Calculations on one Li atom on free-standing single-layer 1H-MoS₂ with a lone substitutional Nb on one Mo position with RPBE on r²SCAN+rVV10 geometries (remark: the same calculation in r2SCAN+rVV10 missed its lab check) yield a binding strength at the deepest site, measured from the isolated atom (positive if bound) of 3.38 eV, a transition-state energy for penetration relative to the free atom of 2.18 eV, an energy at the global minimum site vs. adatom on the pristine sheet of -1.97 eV and an energy of the penetration transition state referenced to the adatom on the pristine sheet of 3.59 eV.
With r²SCAN+rVV10, we obtain for one Cr atom on free-standing monolayer h-BN with a single B vacancy, at 4% biaxial tension (remark: this method missed its lab check) a binding strength at the deepest site, measured from the isolated atom (positive if bound) of 9.31 eV, a transition-state energy for penetration relative to the free atom of -8.53 eV, a ΔE at the most stable site vs. bulk Cr of -5.56 eV, an energy relative to bulk Cr at the transition state for passing through of -4.78 eV, an energy at the global minimum site vs. adatom on the pristine sheet of -9.00 eV and an energy of the penetration transition state referenced to the adatom on the pristine sheet of -8.22 eV.
Calculations on one copper atom on an unsupported, defect-free monolayer of 1T-SnS₂ with r²SCAN+rVV10 (remark: this method missed its lab check) yield a binding strength at the deepest site, measured from the isolated atom (positive if bound) of 3.16 eV, a transition-state energy for penetration relative to the free atom of -1.03 eV, a ΔE at the most stable site vs. bulk Cu of 0.97 eV and an energy relative to bulk Cu at the transition state for passing through of 3.11 eV.
With rev-vdW-DF2 on r²SCAN+rVV10 geometries, we obtain for one Pd atom on free-standing monolayer 1H-WSe2 with two Se vacancies, one in each face and as close as they can be (remark: the same calculation in r2SCAN+rVV10 missed its lab check) a binding strength at the deepest site, measured from the isolated atom (positive if bound) of 3.95 eV, a transition-state energy for penetration relative to the free atom of -1.02 eV, an energy at the global minimum site vs. adatom on the pristine sheet of -1.99 eV and an energy of the penetration transition state referenced to the adatom on the pristine sheet of 0.93 eV.
With r²SCAN+rVV10 on rev-vdW-DF2 geometries, we obtain for one Sb atom on free-standing monolayer 1H-TaS2 with one S vacancy in the upper face (remark: this method missed its lab check; noisy, as this method makes the sheet falsely magnetic) a binding strength at the deepest site, measured from the isolated atom (positive if bound) of 2.48 eV, a transition-state energy for penetration relative to the free atom of 1.38 eV, an energy at the global minimum site vs. adatom on the pristine sheet of -0.67 eV and an energy of the penetration transition state referenced to the adatom on the pristine sheet of 3.19 eV.
With HSE06+rVV10 on r²SCAN+rVV10 geometries, we obtain for single Ga atom on S-deficient freestanding monolayer 1T-SnS₂, with a closest pair of S atoms removed from the top and bottom surfaces (remark: the same calculation in r2SCAN+rVV10 missed its lab check) a binding strength at the deepest site, measured from the isolated atom (positive if bound) of 2.11 eV and an energy at the global minimum site vs. adatom on the pristine sheet of 0.10 eV.
Calculations on one Co atom on a free-standing graphene monolayer with a divacancy and 4 substitutional N at its rim with rev-vdW-DF2 on r²SCAN+rVV10 geometries (remark: the same calculation in r2SCAN+rVV10 missed its lab check) yield a binding strength at the deepest site, measured from the isolated atom (positive if bound) of 7.78 eV and an energy at the global minimum site vs. adatom on the pristine sheet of -7.00 eV.
Calculations on one W adatom on free-standing monolayer 1T-PtSe₂ with one Pt vacancy with HSE06+rVV10 on r²SCAN+rVV10 geometries (remark: the same calculation in r2SCAN+rVV10 missed its lab check; may not be converged; the atom pulls one of the sheet's from its place; a much deeper state that heals the lattice may be missing) yield a binding strength at the deepest site, measured from the isolated atom (positive if bound) of 10.84 eV.
With HSE06+rVV10 on r²SCAN+rVV10 geometries, we obtain for 1T-SnS₂ monolayer, free-standing, with one top-side S point vacancy and one Co atom (remark: the same calculation in r2SCAN+rVV10 missed its lab check) a binding strength at the deepest site, measured from the isolated atom (positive if bound) of 3.77 eV, a transition-state energy for penetration relative to the free atom of -1.86 eV, an energy at the global minimum site vs. adatom on the pristine sheet of -0.84 eV and an energy of the penetration transition state referenced to the adatom on the pristine sheet of 1.06 eV.
Calculations on the Rh-O pair (Rh on Cu's site and interstitial O) in copper (Cu) (space group Fm3̄m) (108-site supercell, pair separation 2.06 Å, 4 common host neighbors, O coordinated by 5 Cu) with PBEsol on rescaled r²SCAN geometries (remark: not checked against measurements) yield a pair binding energy (positive when binding is favorable) of -0.234 eV.
With HSE06+rVV10 on r²SCAN+rVV10 geometries, we obtain for one Sn atom on free-standing graphene with a divacancy rebuilt as three pentagons and three heptagons (remark: the same calculation in r2SCAN+rVV10 missed its lab check) a binding strength at the deepest site, measured from the isolated atom (positive if bound) of 2.69 eV, a transition-state energy for penetration relative to the free atom of 4.94 eV, an energy at the global minimum site vs. adatom on the pristine sheet of -2.23 eV and an energy of the penetration transition state referenced to the adatom on the pristine sheet of 5.39 eV.
Calculations on Ta adatom on free-standing 1H-WS₂ monolayer with a WS_6 vacancy, one W removed with all six nearest S with RPBE on r²SCAN+rVV10 geometries (remark: the same calculation in r2SCAN+rVV10 missed its lab check; includes a lasting relaxation of the sheet; the empty opening is metastable) yield a binding strength at the deepest site, measured from the isolated atom (positive if bound) of 9.37 eV, a transition-state energy for penetration relative to the free atom of -8.94 eV, an energy at the global minimum site vs. adatom on the pristine sheet of -7.83 eV and an energy of the penetration transition state referenced to the adatom on the pristine sheet of -7.40 eV.
Calculations on one Br atom on free-standing monolayer 1H-WS2 with one S vacancy in the upper face with RPBE-D3(0) on r²SCAN+rVV10 geometries (remark: barely checked against measurements) yield an energy released on binding the free atom at its most stable site of 1.97 eV and an energy relative to ½ Br2 (at its deepest site) of -0.86 eV.
Calculations on 1H-MoSe₂ monolayer, free-standing, with one top-side Se point vacancy and one Hf atom with HSE06+rVV10 on r²SCAN+rVV10 geometries (remark: the same calculation in r2SCAN+rVV10 missed its lab check) yield a binding strength at the deepest site, measured from the isolated atom (positive if bound) of 7.21 eV and an energy at the global minimum site vs. adatom on the pristine sheet of -5.00 eV.
With RPBE on rescaled r²SCAN geometries, we obtain for the C-C pair (interstitial C) in iridium (Ir) (space group Fm3̄m) (108-site supercell, C–C distance 4.71 Å, no shared host neighbors, each C coordinated by 6 Ir) (remark: not checked against measurements; may not be converged with the k-mesh) a pair binding energy (positive when binding is favorable) of -0.034 eV.
With RPBE on r²SCAN+rVV10 geometries, we obtain for single Sb atom on freestanding 1H-MoS₂ monolayer with an S divacancy formed by removing the top and bottom S atoms of one column (remark: the same calculation in r2SCAN+rVV10 missed its lab check) a binding strength at the deepest site, measured from the isolated atom (positive if bound) of 2.06 eV, a transition-state energy for penetration relative to the free atom of 1.98 eV, an energy at the global minimum site vs. adatom on the pristine sheet of -2.26 eV and an energy of the penetration transition state referenced to the adatom on the pristine sheet of 1.78 eV.
With RPBE on rev-vdW-DF2 geometries, we obtain for one Ca atom on free-standing pristine monolayer 1H-NbS2 (remark: the same calculation in r2SCAN+rVV10 missed its lab check) a binding strength at the deepest site, measured from the isolated atom (positive if bound) of 4.54 eV and a transition-state energy for penetration relative to the free atom of 0.29 eV.
With RPBE on r²SCAN+rVV10 geometries, we obtain for one Al atom on free-standing pristine monolayer GaSe (remark: the same calculation in r2SCAN+rVV10 missed its lab check; may not be converged) a binding strength at the deepest site, measured from the isolated atom (positive if bound) of 0.57 eV.
With r²SCAN+rVV10, we obtain for one Mn atom on a free-standing h-BN monolayer with a four-atom vacancy (one B atom plus its three nearest neighbors removed) (remark: this method missed its lab check) a binding strength at the deepest site, measured from the isolated atom (positive if bound) of 1.52 eV, a ΔE at the most stable site vs. bulk Mn of 1.93 eV and an energy at the global minimum site vs. adatom on the pristine sheet of -1.36 eV.
With r²SCAN+rVV10, we obtain for single Ti atom on Se-deficient freestanding monolayer 1T-PtSe₂, with a closest pair of Se atoms removed from the top and bottom surfaces (remark: this method missed its lab check; a lower state that displaces an atom of the sheet isn't counted) a binding strength at the deepest site, measured from the isolated atom (positive if bound) of 6.43 eV and a ΔE at the most stable site vs. bulk Ti of -1.56 eV.
Calculations on single Bi atom on freestanding GaS monolayer with one S vacancy in the top S layer with r²SCAN+rVV10 (remark: this method missed its lab check; may not be converged) yield a binding strength at the deepest site, measured from the isolated atom (positive if bound) of 2.53 eV, a transition-state energy for penetration relative to the free atom of 2.00 eV, a ΔE at the most stable site vs. bulk Bi of 0.01 eV, an energy relative to bulk Bi at the transition state for passing through of 4.55 eV, an energy at the global minimum site vs. adatom on the pristine sheet of -2.33 eV and an energy of the penetration transition state referenced to the adatom on the pristine sheet of 2.21 eV.
Calculations on one Pd atom on free-standing monolayer h-BN with a single N vacancy with rev-vdW-DF2 on r²SCAN+rVV10 geometries (remark: the same calculation in r2SCAN+rVV10 missed its lab check) yield a binding strength at the deepest site, measured from the isolated atom (positive if bound) of 4.69 eV, a transition-state energy for penetration relative to the free atom of -0.86 eV, an energy at the global minimum site vs. adatom on the pristine sheet of -3.58 eV and an energy of the penetration transition state referenced to the adatom on the pristine sheet of 0.25 eV.
Calculations on Na single atom on divacancy-defective freestanding h-BN monolayer with RPBE on r²SCAN+rVV10 geometries (remark: the same calculation in r2SCAN+rVV10 missed its lab check) yield a binding strength at the deepest site, measured from the isolated atom (positive if bound) of 3.28 eV, a transition-state energy for penetration relative to the free atom of -1.12 eV, an energy at the global minimum site vs. adatom on the pristine sheet of -3.30 eV and an energy of the penetration transition state referenced to the adatom on the pristine sheet of -1.14 eV.
With HSE06+rVV10 on r²SCAN+rVV10 geometries, we obtain for Ti adatom on freestanding h-BN (monolayer) with a four-atom pore, made by removing one N and its three neighbours, with each of the 6 rim atoms capped by a single H (remark: the same calculation in r2SCAN+rVV10 missed its lab check) a binding strength at the deepest site, measured from the isolated atom (positive if bound) of 0.77 eV, a transition-state energy for penetration relative to the free atom of 0.42 eV, an energy at the global minimum site vs. adatom on the pristine sheet of -0.07 eV and an energy of the penetration transition state referenced to the adatom on the pristine sheet of 1.11 eV.
Calculations on single Cs atom on freestanding 1H-MoSe₂ monolayer with an Se divacancy formed by removing the top and bottom Se atoms of one column with RPBE on r²SCAN+rVV10 geometries (remark: the same calculation in r2SCAN+rVV10 missed its lab check) yield a binding strength at the deepest site, measured from the isolated atom (positive if bound) of 2.03 eV, a transition-state energy for penetration relative to the free atom of 4.21 eV, an energy at the global minimum site vs. adatom on the pristine sheet of -1.03 eV and an energy of the penetration transition state referenced to the adatom on the pristine sheet of 5.22 eV.
With HSE06+rVV10 on r²SCAN+rVV10 geometries, we obtain for one Zr atom on free-standing pristine monolayer 1T-PtSe2 (remark: the same calculation in r2SCAN+rVV10 missed its lab check) a binding strength at the deepest site, measured from the isolated atom (positive if bound) of 7.49 eV and a transition-state energy for penetration relative to the free atom of -3.62 eV.
With HSE06+rVV10 on r²SCAN+rVV10 geometries, we obtain for Zn/1H-WSe₂ free-standing monolayer with two adjacent top-face Se monovacancies (one Zn atom) (remark: the same calculation in r2SCAN+rVV10 missed its lab check) a binding strength at the deepest site, measured from the isolated atom (positive if bound) of 1.13 eV, a transition-state energy for penetration relative to the free atom of 2.13 eV, an energy at the global minimum site vs. adatom on the pristine sheet of -0.91 eV and an energy of the penetration transition state referenced to the adatom on the pristine sheet of 2.34 eV.
Calculations on one nickel atom on an unsupported, defect-free monolayer of 1T-PtS₂ with HSE06+rVV10 on r²SCAN+rVV10 geometries (remark: the same calculation in r2SCAN+rVV10 missed its lab check) yield a binding strength at the deepest site, measured from the isolated atom (positive if bound) of 1.80 eV.
Calculations on a single Pt adatom on free-standing monolayer h-BN containing a B monovacancy with its 3 edge atoms substituted by O with HSE06+rVV10 on r²SCAN+rVV10 geometries (remark: the same calculation in r2SCAN+rVV10 missed its lab check) yield a binding strength at the deepest site, measured from the isolated atom (positive if bound) of 1.60 eV, a transition-state energy for penetration relative to the free atom of 0.65 eV, an energy at the global minimum site vs. adatom on the pristine sheet of -0.05 eV and an energy of the penetration transition state referenced to the adatom on the pristine sheet of 2.20 eV.
With rev-vdW-DF2 on r²SCAN+rVV10 geometries, we obtain for one Nb atom on free-standing monolayer h-BN with a six-atom hole (one ring) (remark: the same calculation in r2SCAN+rVV10 missed its lab check) a binding strength at the deepest site, measured from the isolated atom (positive if bound) of 7.52 eV and an energy at the global minimum site vs. adatom on the pristine sheet of -6.49 eV.
Calculations on a single Fe atom on unsupported monolayer hexagonal BN with a six-atom ring hole passivated by 6 H, one per rim atom with RPBE on r²SCAN+rVV10 geometries (remark: the same calculation in r2SCAN+rVV10 missed its lab check) yield a binding strength at the deepest site, measured from the isolated atom (positive if bound) of 0.11 eV and an energy at the global minimum site vs. adatom on the pristine sheet of -0.26 eV.
Calculations on a single Cd atom on free-standing graphene with a three-atom vacancy with RPBE on r²SCAN+rVV10 geometries (remark: the same calculation in r2SCAN+rVV10 missed its lab check) yield a binding strength at the deepest site, measured from the isolated atom (positive if bound) of -0.59 eV, a transition-state energy for penetration relative to the free atom of 0.34 eV, an energy at the global minimum site vs. adatom on the pristine sheet of 0.47 eV and an energy of the penetration transition state referenced to the adatom on the pristine sheet of 0.22 eV.